First-principles data

With HSEsol, we obtain for Al2In2PAsSb2 in Fmm2 (+2% uniaxial strain along [100]) a theoretical smallest direct gap of 1.027 eV, an energy relative to the unstrained cell of 2.955 meV/atom and a uniaxial stress, positive in tension of 1.724 GPa.